Calculated properties

Ba$_2$Ag$_2$NiO$_2$Se$_2$(103) surface [I4/mmm], BaAg termination above OSe$_2$, from the bulk band edges by r2SCAN => ionization energy 3.58 eV
AgPO3 [P21/c], (10-2) surface, ending in O over O and AgO, from the bulk band edges by HSE06 => ionization energy 7.81 eV
LuWO$_4$Cl(010) surface [P$\bar{1}$], Cl termination above O, from the bulk band edges by r2SCAN => ionization energy 8.47 eV
Zr(AsO$_4$)F(010) surface [C2/m], O termination above ZrAsO$_2$F, from the bulk band edges by r2SCAN => ionization energy 9.15 eV